DFT results

Compound & Symmetry & Method & Theoretical minimum direct band gap [eV] \\
\hline
CsK$_2$P & Fm-3m & DFT-HSE06 & 2.10 \\